1. Si(100)-(2×1) with Br-saturated dimers (1 Br on each dimer Si), recoil ejection of SiBr from the surface, T = 0 K, supercell area 1.18 nm², one trajectory following a 17.36 eV outward normal recoil of the whole SiBr species, with its Si atom 2.10 Å deeper than the topmost atom and 3 Si–Si bonds to the surface: r2SCAN molecular dynamics local moment μ(SiBr) (within atomic spheres, t = 9.39 fs) 0.00 μ_B, local moment μ(SiBr) (within atomic spheres, t = 19.23 fs) 0.00 μ_B, local moment μ(SiBr) (within atomic spheres, t = 29.38 fs) 0.00 μ_B, local moment μ(SiBr) (within atomic spheres, t = 39.95 fs) 0.21 μ_B, local moment μ(SiBr) (within atomic spheres, t = 52.88 fs) 0.12 μ_B, local moment μ(SiBr) (within atomic spheres, t = 64.61 fs) 0.08 μ_B